Simulation summary

[PBEsol] Gd-doped rocksalt Ga0.75Sc0.25N with 12.5% of the cation sites substituted, cell and ions relaxed to zero stress, single Ga30Sc12Gd6N48 SQS cell (remark: the same calculation in HSE06 missed its lab check; 4f levels left out): computed band gap (counting any defect levels) = 1.5 eV